ZrTaW2C4 (001) surface (P2_1/m), 9.0 Å slab by r2SCAN+SOC -> density of states within about 0.2 eV of the Fermi level 0.395 states/eV per atom
Ta4Ru (I4/m) by rev-vdW-DF2 -> density of states within about 0.2 eV of the Fermi level 0.639 states/eV per atom
CrMn2Si (110) surface (P4/mmm), 3.9 Å slab by PBEsol+SOC (remark: doubtful) -> work function 4.85 eV
MoNiAs (P-62m), (10-10) surface, 5.2 Å film by PBEsol+DMFT -> calculated band gap 0.00 eV
B4NP2As (010) surface (Cm), 6.1 Å slab by DFT (r2SCAN) -> surface energy 0.49 J/m²
Rb2Pt3S4 (Fmmm), (110) surface, 5.5 Å film by DFT (r2SCAN) -> mean distance to the nearest neighbour 2.489 Å, distance between the film's outermost nuclei 5.952 Å, shortest distance between two atoms 2.213 Å
Zr6N2O (Pnnm), (001) surface, 4.9 Å film by hybrid DFT (HSE06) (remark: doubtful: it includes the strain energy of another functional's geometry) -> surface energy 2.21 J/m²
MgLaCu2Ga2 (10-10) surface (P-3m1), 11.0 Å slab by hybrid DFT (HSE06) -> work function 4.15 eV